C₁₆H₆S₆ (C2/c), under 1.5 GPa pressure; r2SCAN+D3(BJ)-ATM; average electron effective mass 2.47 m_e
MoW₃Se₇Te (P3m1); HSE06+D3(BJ); average electron effective mass 0.57 m_e
C20H17ClN2O4 (P1), at 3 GPa; r2SCAN+D3(BJ) (remark: doubtful); average electron effective mass 5.32 m_e
PbCl2-type CdF₂; GGA-PBEsol; average electron effective mass 0.33 m_e; vs experimental value: CdF2 (Fm-3m): electron mass = 0.4 m_e
tetragonal GdNbO₄; GGA-PBEsol (remark: doubtful); average electron effective mass 6.06 m_e
CsHgScF6 (P312); GGA-PBEsol; average electron effective mass 0.92 m_e
Ba₃ZrTi₂O₉ (barium zirconium titanium oxide) (Pmm2), +3% biaxial strain in (010), no Poisson relaxation; r²SCAN; average electron effective mass 0.87 m_e
Nb₃SbO₈F₄ (Pmm2); GGA-PBEsol (remark: doubtful); average electron effective mass 0.61 m_e
Mo₂W₂S₇Te (P3m1), uniaxially strained by +1.6% along [112̄0], zero transverse strain; r2SCAN+D3(BJ) (remark: doubtful: the gap is so narrow that the bands may be inverted); average electron effective mass 0.42 m_e
C₇H₅Br₂NO₂ (P1̄), under 1 GPa pressure; PBEsol+D3 (remark: doubtful); average electron effective mass 5.84 m_e
LiFeF₆ (lithium iron fluoride) (R3̄); MS1 (remark: doubtful); average electron effective mass 7.18 m_e
wadsleyite (Mg2SiO4) (Imma); GGA-PBEsol; average electron effective mass 0.39 m_e